First-principles data

Compound & Space group & expt. & Method & ΔE$_{f}$ [eV atom⁻¹] \\
\hline
monoclinic Ge1 Si2 Te5 & P2$_{1}$/c & - & r2SCAN+rVV10 & -0.05 \\
Zn3InSi & Cmcm & - & r2SCAN meta-GGA & 0.05 \\
hexagonal As1 Co2 Ga1 & P$\bar{6}$m2 & - & r2SCAN meta-GGA & -0.04 \\
tetragonal Mn1 Si1 & P4/mmm & Mn1 Si1 (P213): formation enthalpy -58.62 kJ/mol & r2SCAN meta-GGA & -0.17 \\
tetragonal Ga1 Mn2 Pa1 Sn1 & I4mm & - & r2SCAN meta-GGA & -0.20 \\
LaSc3O6 & Ia-3 & - & r2SCAN meta-GGA & -3.71 \\
MgNpRuO6 & P-1 & - & r2SCAN meta-GGA & -2.41 \\
tetragonal Be4 Hg1 P4 Zn1 & P$\bar{4}$m2 & - & r2SCAN meta-GGA & -0.20 \\